First-principles data

At the LDA level, V6RhPd in Pm-3 shows a density of states within about 0.4 eV of the Fermi level of 1.189 states/eV per atom.

According to r²SCAN, Sr1 Zn5 in P6/mmm, #191 has a density of states within about 0.4 eV of the Fermi level of 0.358 states/eV per atom.

According to GGA-PBEsol, neutral antisite Ga on the Fe sublattice in Co1 Fe1 Ga2 Hf2 Ir2 in P-4m2, #115 (32-atom host supercell) (remark: doubtful) has a density of states within about 0.4 eV of the Fermi level of 0.411 states/eV per atom, a spin polarisation near the Fermi level of -1.93 %, a net spin moment of the cell of 3.001 μB and a largest spin moment on one atom of 1.027 μB.

According to MVS, NiAs-type aluminum arsenide has a density of states within about 0.4 eV of the Fermi level of 0.157 states/eV per atom.

According to HSE, a Sb atom occupying a Sn lattice site (12-fold site) in Sn4 Ti6 Zr1 in C2/m, #12 (substitution level 1/12) has a density of states within about 0.4 eV of the Fermi level of 0.696 states/eV per atom.

According to GGA-PBEsol, the neutral Sc self-interstitial in O1 Sc1 Y3 in Pm-3m, #221 (35-atom host supercell) has a density of states within about 0.4 eV of the Fermi level of 1.053 states/eV per atom.

According to r²SCAN, the neutral P vacancy in Ba1 P3 Zn3 in Pm-3n, #223 (28-atom host supercell) has a density of states within about 0.4 eV of the Fermi level of 0.210 states/eV per atom.

According to r²SCAN+D3(BJ)-ATM, Hf substituting for Ti in Ti2NbTa2C5 in R-3m (1 in 8) has a density of states within about 0.4 eV of the Fermi level of 0.278 states/eV per atom.